DFT results

triclinic Mn2LiGeO6 (P1)
functional: r²SCAN+U
electron effective mass in a direction tilted 12 degrees from the a axis: 0.93 m_0
effective electron mass at 12° to the c direction: 1.5 m_0

monoclinic ZrNa3F7 (Cm)
functional: DFT-r2SCAN
NN Zr–F separation: 2.05 Å
NN Na–F separation: 2.24 Å

triclinic C12H10Cd2N16 (P-1)
functional: r²SCAN+rVV10
Pugh ratio (K/G): 2.72
longitudinal sound velocity: 3.40 km s⁻¹
speed of sound (transverse waves): 1.69 km s⁻¹
average sound velocity: 1.89 km s⁻¹
Θ_D: 252 K
minimum lattice thermal conductivity κ_min: 0.76 W/mK

chalcopyrite BeGeN2
functional: DFT-r2SCAN
average Bader charge of Be: 1.73 e
average Bader charge of Ge: 2.05 e
average Bader charge of N: -1.89 e